Calculated properties

| Compound | Symmetry | System | Functional | Remark | Result |
|---|---|---|---|---|---|
| Rb₂Pt₃Se₄ | Fmmm, no. 69 | - | rSCAN | - | hole mass (harmonic mean over directions) 0.842 m_e |
| NbSbP₂O₁₀ | P4mm, no. 99 | ε_biax = -0.8% in the (001) plane | DFT (PBEsol) | without LO-TO splitting | highest zone-center phonon frequency 1170 cm⁻¹ |
| Nb₄AuSiC₂ | P-6m2, no. 187 | - | DFT (r2SCAN) | - | resistivity at 300 K 57.9 μΩ cm |
| SrLa₂AlC | P4/mmm, no. 123 | in the unit cell of SrLa₂AlO | DFT (r2SCAN) | - | density of states within about 0.2 eV of the Fermi level 0.971 states/eV per atom; Drude plasma energy (mean over directions) 3.556 eV; Drude plasma energy (in the basal plane) 3.676 eV; Drude plasma energy (along c) 3.304 eV; resistivity times mean free path, ρλ (mean over directions) 15.34 10⁻¹⁶ Ω m²; resistivity times mean free path, ρλ (in the basal plane) 14.65 10⁻¹⁶ Ω m² |